NiKPO$_4$ [Pna2$_1$] by r²SCAN+U => pressure derivative of the band gap -9.1 meV/GPa, computed derivative of the band gap with respect to ln V 0.53 eV, computed direct-gap volume deformation potential a$_V$ 0.46 eV, slope of ln(magnetic moment) vs. ln(volume) 0.03, modulus of hydrostatic compression 58.9 GPa
MnMg$_6$Se$_8$ [Fm$\bar{3}$m] by DFT-r2SCAN => pressure derivative of the band gap -22.5 meV/GPa, computed derivative of the band gap with respect to ln V 1.30 eV, computed direct-gap volume deformation potential a$_V$ 0.97 eV, slope of ln(magnetic moment) vs. ln(volume) 0.34, modulus of hydrostatic compression 58.1 GPa